Calculated properties

r2SCAN+rVV10 gives a top Si atom (originally bonded to 4 O) carrying 4 tfac (the surface has 4 H on its O atoms; tfac = trifluoroacetylacetonate) on amorphous SiO2 with 1.4 free OH per nm² (1.45 nm² cell) (remark: a state may be metastable; another bridge of the slab opens too; crowded by its periodic images; one patch of a glass that a learned potential made; the site is in a strained three-membered ring; the surface is metastable, as it has a lower form) a net Bader charge on the Si atom of 3.37 e, a total Bader charge on the ligands of -3.31 e, an outward movement of the Si atom of 3.85 Å and a Nb(Si–surface), remaining of 0.0.
rev-vdW-DF2 predicts that AlCl₃ adsorbate on a clean NiSi(010) substrate, space group Pnma (No. 62, standard setting), b shortest (molecular adsorbate, areal density 0.89 nm⁻²) (remark: may include a relaxation of the slab itself; the thin slab distorts; the surface is metastable, as it has a lower form) has a d_min(Cl_ads-Ni_surf) of 2.40 Å.
r2SCAN meta-GGA gives V_O–Si_Ge in argutite (GeO₂) (q = +2) (remark: such values missed their lab check) an O 1s BE(defective) − BE(pristine), initial state only, single atom, higher-valued of 2 kinds of site at 3.3 Å from the defect centre of 1.30 eV and an O 1s core-electron binding energy shift ΔCEBE referenced to defect-free bulk (initial-state model, mean of 2 atoms at a distance of 4.6 Å from the defect centre) of 0.87 eV.
r2SCAN+rVV10 gives adsorbed SiH₂I₂ on bare amorphous InGaZnO₄ (molecular adsorbate, areal density 0.86 nm⁻²) (remark: one small patch, and a learned potential made the glass; at best metastable, as a reacted form is lower in r2SCAN+rVV10) a net charge of the adsorbed species by Bader partitioning of 0.40 e and a change in vacuum level on adsorption of -0.27 eV.
rev-vdW-DF2//r2SCAN+rVV10 gives BuOH adsorbed on diamond(100)-(2×1), with one H on each dimer atom (molecular adsorbate, areal density 0.99 nm⁻²) (remark: not checked against measurements) an E_slab+ads − E_slab − E_ads,free of -0.35 eV.
optB88-vdW//rev-vdW-DF2 gives the reaction BH3* → BH2* + H* on Ru(10-15) (remark: not checked against measurements) an energy of reaction with all species adsorbed separately of -0.43 eV.
r2SCAN meta-GGA predicts that a Ru_Si center in diamond cubic Si (zero net charge) has a Ru–Si distance to the 4 nearest Si neighbors of 2.32 Å and a Ru–Si stretching force constant for the 4 nearest Si neighbors of 10.1 eV/Å².
r2SCAN-D4/SMD//B3LYP-D4 predicts that aqueous-phase scission of the silicon–oxygen bond in SiF₃-OSi(OH)₃ (a molecular model for SiO₂) by H₃PO₄ (1 M etchant, 3 more waters treated explicitly, associative channel) (remark: this method missed its lab check; the change with temperature is unreliable) has a log10(k_Eyring/s⁻¹) per bond at 80 °C with 1 mol/L etchant of 5.8 and a log10(k_Eyring/s⁻¹) per bond at 160 °C with 1 mol/L etchant of 4.8.
LAK on r2SCAN geometries predicts that an O atom (bonded to 2 Ga and 2 Zn; 3.49 Å from the defect) at interstitial H (charge +1; as a hydroxyl; nearest metals Zn at 2.3 Å, Ga at 2.4 Å, Ga at 2.8 Å, Zn at 3.0 Å and Zn at 3.1 Å) in amorphous GaZnO_x (Ga/Zn = 1/2) (remark: such values missed their lab check; a learned potential made the glass; includes a lasting rearrangement of the glass) has a nuclear quadrupole coupling constant C_Q of ¹⁷O of 3.65 MHz.
HSE06 hybrid DFT gives O on N's site next to a vacancy of B in BN in F-43m (in its lowest form at each charge) (remark: not checked against measurements) a change in defect formation energy at -1.5% volumetric strain under hydrostatic deformation, charge state 0 of 20 meV, a change in defect formation energy at +1.5% volumetric strain under hydrostatic deformation, charge state 0 of -30 meV, a ΔEf at -2% biaxial strain in the (001) plane, lowest-energy defect orientation, q = 0 of -13 meV, a ΔEf at +2% biaxial strain in the (001) plane, lowest-energy defect orientation, q = 0 of -109 meV, a formation enthalpy change of the defect in charge state 0 with uniaxial loading along [110] to -1% strain, preferred orientation of -25 meV and a formation enthalpy change of the defect in charge state 0 with uniaxial loading along [110] to +1% strain, preferred orientation of -47 meV.
r2SCAN meta-GGA predicts that an In atom (bonded to 5 O; 3.91 Å from the defect) at interstitial H (charge +1; as a hydroxyl; nearest metals Zn at 2.2 Å, In at 2.5 Å, In at 2.5 Å, Zn at 2.7 Å and In at 2.8 Å) in amorphous InZnO_x (In/Zn = 5/1) (remark: not checked against measurements; a learned potential made the glass; without the cell's charged background, about 0.2 eV higher per unit of positive charge; with the core hole its sign may differ) has an initial-state ΔBE(In 1s) vs. the In mean in the defect-free film of 0.24 eV and an initial-state chemical shift of the In 1s XPS binding energy from the same atom's defect-free value of 0.04 eV.
DFT (PBEsol) predicts that the band of the bend of NH bonded to two Si (the lower in wavenumber of 2 such; one mode per cell) at the reacting site after the step N-H* + SiMe2(NMe2)2 → N-SiMe(NMe2)2* + CH4 on β-Si₃N₄(0001) functionalized with NH₂ at 6.0/nm² and NH at 6.0/nm² (1.5 nm² supercell) (remark: such values missed their lab check in r2SCAN+rVV10; the product may have lower forms) has a harmonic vibrational frequency of 923 1/cm.
r2SCAN+rVV10 predicts that the reaction Mo(C6H6)2 → Mo(C6H6)* + C6H6 on a-Al₂O₃ with an OH site density of 7.2 sites/nm² (1.11 nm² surface unit cell) (remark: one patch of a glass that a learned potential made; the slab has a lower form) has a lower limit on the imaginary-mode wavenumber at the TS of 82 1/cm and a ZPE correction to ETS (reference: separated reactants) of -0.04 eV.
LDA on r2SCAN+rVV10 geometries gives a free-standing Hf₀.₅Zr₀.₅O₂ slab (parent phase: monoclinic P21/c, orientation: (001), cation layers: 12) (Hf and Zr ordered on alternating planes, unpassivated) (remark: not checked against measurements) a surface formation energy (mean of both faces) of 1.9 J/m², an E − E(bulk monoclinic P21/c) of 265.3 meV per cation, a parent-crystal ΔE vs. bulk monoclinic (P21/c) of 0.3 meV per cation and a magnitude of the vacuum-level step across the film of 0.26 eV.
LAK on r2SCAN geometries predicts that an O atom (bonded to 1 In and 2 Ga; 2.88 Å from the defect) at interstitial H (charge +1; as a hydroxyl; nearest metals Ga at 2.4 Å, In at 2.6 Å, Ga at 2.9 Å, In at 3.0 Å and In at 3.2 Å) in amorphous InGaO_x (In/Ga = 1/1) (remark: such values missed their lab check; a learned potential made the glass) has a nuclear quadrupole coupling constant C_Q of ¹⁷O of 4.90 MHz.
HSE06 on r2SCAN+rVV10 geometries gives a free-standing HfO₂ slab (parent phase: monoclinic P21/c, orientation: (-111), cation layers: 3) (with 4 adsorbed H₂O per face in a 44 Å² surface unit cell) (remark: not checked against measurements; some molecules are loosely bound and turn easily; sensitive to the arrangement of H; the k-mesh can miss a band edge) an electron affinity from the bulk band edge for the surface with the higher vacuum level of 0.54 eV and an electron affinity from the bulk CBM at the surface with the lower vacuum level of 0.50 eV.
r2SCAN+rVV10 predicts that a slab of Pca2_1 Hf₀.₅Zr₀.₅O₂(001) in contact on both sides with the Si face of short-circuited WSi₂(001) electrodes (8 cation planes thick, ordered alloy, tetragonal WSi2 strained to fit the film, abrupt single-domain model, polarization counted from cubic fluorite) (remark: this method missed its lab check; includes any change in the interface's bonding) has a ΔΦB for electrons (P away from electrode − P toward electrode) of -0.60 eV, a Φn(P away from electrode) − Φn(P toward electrode), scaled to a thick film of -0.51 eV and an effective screening length of -0.041 Å.
ωB97M-V//ωB97X-D3(BJ) predicts that loss of F⁺ from gas-phase PO₂F⁺ leaving neutral PO₂ (remark: not checked against measurements) has an energy of dissociation at 0 K of 9.86 eV.
rev-vdW-DF2 gives HBr on the (110) surface of tungsten (remark: this method missed its lab check on binding energies) an adsorption free energy in the harmonic approximation at 200 °C and 10 Pa of 0.58 eV, an adsorption free energy in the harmonic approximation at 300 °C and 10 Pa of 0.78 eV and an adsorption free energy in the harmonic approximation at 400 °C and 10 Pa of 0.99 eV.
r2SCAN meta-GGA predicts that an In atom (neighbours O at 2.04, 2.12, 2.13, 2.20 and 2.31 Å; nearest metal Zn at 3.18 Å; 4.33 Å from the defect) at interstitial H (charge 0; as H on metal; nearest metals Zn at 1.7 Å, Zn at 2.0 Å, In at 3.1 Å, Ga at 3.1 Å and Zn at 3.3 Å) in amorphous mixed oxide of indium, gallium and zinc in the atomic proportions 2:1:2 (remark: a learned potential made the glass; the structure isn't a minimum in HSE06; this method's Ga and In couplings were 30 to 70% too small in two measured radicals; the isotropic part lacks core polarization; this form is never the stable one in HSE06) has an isotropic hyperfine constant A_iso of ¹¹⁵In of -63.9 MHz, a smallest-magnitude principal value of the ¹¹⁵In hyperfine tensor of -60.6 MHz, a principal ¹¹⁵In hyperfine coupling constant of intermediate magnitude of -64.9 MHz and a largest-magnitude eigenvalue of the In-115 hyperfine matrix of -66.3 MHz.
r2SCAN+rVV10 predicts that layered hexagonal phase of Al₀.₇₅Sc₀.₂₅N with an yttrium cation fraction of 8.33%, constrained to stay flat (in-plane lattice fixed to that of wurtzite (0001) at +1% biaxial strain, one Al₃₂Sc₁₂Y₄N₄₈ special quasirandom structure) has an effective coordination number of N of 3.7 and an average bond length of N of 1.934 Å.
r2SCAN+rVV10 on rescaled rev-vdW-DF2 geometries gives a single Ag_Mo defect on a site 4.0 Å under the stepped (321) surface of Mo (remark: the same calculation in rev-vdW-DF2 missed its lab check on pure metals) an energy to replace one molybdenum atom with silver using the elemental solids as reservoirs of 1.98 eV.
r2SCAN meta-GGA predicts that germanium-doped tetragonal-phase Hf₀.₅Zr₀.₅O₂ (P42/nmc), doping level 6.25% of cation sites (-3% biaxial strain relative to the polar phase's (001) plane, lowest-energy orientation for this phase, one Hf₁₅Zr₁₅Ge₂O₆₄ SQS cell) (remark: the same calculation in r2SCAN+rVV10 missed its lab check; the tetragonal cell is distorted, and is tetragonal only on average) has a mean strain-clamped static permittivity, electronic plus ionic of 26.1, an out-of-plane static permittivity at constant strain, with the four-fold axis perpendicular to the film of 18.6, a lowest principal static κ at fixed strain of 18.5, an intermediate principal static dielectric constant (strain-clamped) of 27.9 and a largest principal low-frequency dielectric constant, clamped (fixed strain) of 32.0.
B2GP-PLYP-D3(BJ)//ωB97X-D3(BJ) gives the gas-phase dissociative electron attachment e⁻ + TeH(tBu) → TeH + tBu⁻ (remark: not checked against measurements) a thermochemical threshold at 0 K of 2.13 eV.